First-principles data

According to DFT-HSE06, a sulfur-on-nitrogen substitution neighboring a vacancy on the gallium sublattice (SN–VGa) in hexagonal gallium nitride (charge -1, spin 1/2, about C1 symmetry, nucleus: Ga with 4 N at 1.93 to 1.95 Å, 1.93 Å from the atom with the most spin) has a ⁶⁹Ga quadrupole coupling constant of 11.7 MHz, an asymmetry parameter of the electric-field-gradient (EFG) tensor of 0.36, a spin density integrated over the atom's Voronoi cell of -0.005 electrons, a spin-up minus spin-down s occupation in the atom's PAW sphere of -0.006 electrons, a spin-up minus spin-down p occupation in the atom's PAW sphere of -0.011 electrons and an integrated d spin density inside the atomic PAW sphere of 0.009 electrons.

At the DFT-r2SCAN level, K on Al's site in TiAl3 (space group I4/mmm) (the lowest of the inequivalent sites, rich limits set by the pure elements or spontaneous vacancies, ignoring other compounds) (remark: not checked against measurements) shows a defect formation energy of dissolved K, Ti-rich chemical potentials, bulk K reference of 4.39 eV and a defect formation energy of dissolved K, Al-rich chemical potentials, bulk K reference of 4.97 eV.

At the ωB97M-V//ωB97X-D3(BJ) level, the protonolysis reaction GeH2(OH)2(g) + H2O(g) → GeH(OH)3(g) + H2(g) (remark: this method missed its lab check on activation energies) shows an enthalpy barrier at 298 K with respect to the free reactants on the singlet potential energy surface of 147.0 kJ/mol.

According to DFT-r2SCAN, a Si dangling bond (backed by three C) with Sb in place of the Si near the interface of nitrided SiO2 on the polar faces of 4H-SiC (nitrided SiO2/4H-SiC interface 1 (Si face, (0001)), 0.7 Å into the 4H-SiC) (remark: one site in one model; not checked against measurements) has a passivation reaction energy (negative if exothermic) exchanging atoms with rhombohedral Sb and Si (Fermi level at mid-gap of 4H-SiC) of 0.48 eV.

At the ωB97M-V//ωB97X-D3(BJ) level, gaseous La(NH2)(OEt) (name: amido(ethoxo)lanthanum) (remark: not checked against measurements) shows a first adiabatic ionization energy of 4.68 eV.

At the DFT-HSE06 level, Ca on Al's site next to Ca on Al's site in wurtzite AlN (space group P63mc) (charge 0, spin 1, about C1 symmetry) shows a sum of Al atomic spin populations of -0.01 electrons, a sum of Ca atomic spin populations of 0.10 electrons and a sum of N atomic spin populations of 1.91 electrons.

At the TASK level, a regular Si-Si bond with added 2 H near the interface of SiO2 on Si0.75Ge0.25(001) strained to Si (1.5 Å into the Si0.75Ge0.25 from interface 1) (remark: one site in one model; one charge is only metastable; includes a wider rearrangement of the stack; its depth differs with its charge; the same calculation in HSE06 missed its lab check) shows an E_t − E_v (+1/0), Si0.75Ge0.25 of -0.52 eV.

According to RPBE, a Ga dangling bond (backed by three N) near the interface of Al2O3 on Al0.25Ga0.75N(0001) (0.9 Å into the Al0.25Ga0.75N from interface 1, the Ga face, (0001), of Al0.25Ga0.75N against Al2O3, total charge 0, reaction: Ga-H + NH3 → Ga-NH2 + H2) (remark: one path at one site in one model; an end point may not be fully relaxed; not checked against measurements) has an energy barrier from the initial state to the transition state of 0.90 eV, an activation energy of the reverse reaction of 0.75 eV and a total-energy change from initial to final state of 0.15 eV.

At the DFT-r2SCAN level, tetragonal (P42/nmc) HfO2 with Sc on 6.25% of the cation sites and Mo on 3.12% of the cation sites (stress-free, one quasi-random Hf29Sc2MoO64 cell) (remark: not checked against measurements; the tetragonal cell has distorted in this method) shows a shortest pseudocubic lattice parameter of 5.063 Å, an intermediate pseudo-cubic cell parameter of 5.065 Å and a maximum pseudocubic lattice parameter of 5.200 Å.

According to rev-vdW-DF2 + harmonic transition-state theory, inward diffusion of O at the stepped Ru(10-15) surface (the most weakly bound atom of an adsorbed layer of 14.8 O atoms/nm² (15 per cell), with the others left on the surface, from its most stable site on the surface to that up to 2.15 Å deep) (remark: not checked against measurements; the highest saddle may be that of a move along the surface) has a log₁₀ k (T = 200 °C, k in s⁻¹) of -11.9, a log₁₀ k (T = 300 °C, k in s⁻¹) of -7.5 and a log₁₀ k (T = 400 °C, k in s⁻¹) of -4.4.

According to LAK on r2SCAN geometries, a Ga atom (with a share of the trapped electrons; neighbours O at 1.87, 1.91 and 1.92 Å; nearest metal Zn at 2.49 Å; 1.89 Å from the defect) at an O vacancy holding one H (charge -1; as H on metal; the missing O was bonded to 1 Ga and 2 Zn; nearest metals Zn at 1.2 Å, Zn at 1.8 Å, Ga at 1.9 Å, Zn at 3.3 Å and Ga at 3.8 Å) in low-density amorphous structure of InGaZnO4 at 5.53 grams per cubic centimetre (remark: such values missed their lab check; a learned potential made the glass; it may ionize in a larger cell; metals trap two of the electrons, and in HSE06 such forms are almost never as stable as charge +1) has a nuclear quadrupole coupling constant C_Q of ⁷¹Ga of -20.7 MHz and an EFG tensor asymmetry of 0.21.

At the r2SCAN+rVV10 level, one Si atom on suspended h-BN monolayer with a four-atom hole around a removed N and its three neighbours, 6 rim dangling bonds each capped by one H (at the point of landing) (remark: within the noise) shows a harmonic vib. freq. of the guest (3rd highest, fixed host) of 82 cm-1.

At the HSE06 on r2SCAN geometries level, a Zn atom (bonded to 4 O; 3.41 Å from the defect) at an O vacancy (charge 0; the missing O was bonded to 3 Ga; nearest metals Ga at 1.6 Å, Ga at 1.7 Å, Ga at 2.4 Å, Zn at 3.0 Å and Zn at 3.4 Å) in amorphous Ga-Zn oxide (Ga:Zn = 1:1) (remark: such values missed their lab check; a learned potential made the glass) shows a ⁶⁷Zn NQCC (C_Q) of 29.0 MHz.

According to HSE06 (partly with r2SCAN force constants) + T-matrix and Boltzmann transport, an aluminum-on-zinc substitution (AlZn) in zinc-blende ZnSe (space group F-43m, cubic) (q = +1, without phonon-carrier scattering) (remark: the same calculation in r2SCAN missed its lab check on dopants that give free carriers; the defect's scattering is probably a little low) has a defect concentration at which κ_latt(300 K) is 10% below its defect-free value of 6.7e+19 cm⁻³.

According to DFT-r2SCAN, gold on a lattice site neighboring interstitial silicon (Au_{Si}–Si_{i}) in diamond cubic silicon (net spin moment: 0 μB for charge +1, 1 μB for charge 0) (remark: it has rearranged away from the named sites; one charge is never the lowest (negative U); other motions may carry the capture; one vibration describes it poorly; from an extrapolated curve; such barriers missed their lab check, and real ones can be far lower) has a nonradiative hole capture barrier in the Marcus approximation, charge state 0 before capture of 0.46 eV.

According to r2SCAN+rVV10, the reaction Ga(C2H5)3(g) → Ga(C2H5)2* + C2H5* (dissociative adsorption; Ga(C2H5)2 goes to the N rest atom and C2H5 to the In adatom) at an adatom and the nearest rest atom (bare In and bare N) on 2×2 In adatom structure of clean InN(000-1) (1.30 nm² simulation cell) has a net charge of the reacting N atom from Bader analysis of the transition state of -1.55 e, a net charge of the reacting In atom from Bader analysis of the transition state of 1.35 e, a net charge of the reacting Ga atom from Bader analysis of the transition state of 1.39 e and a net charge of the reacting C atom from Bader analysis of the transition state of -0.47 e.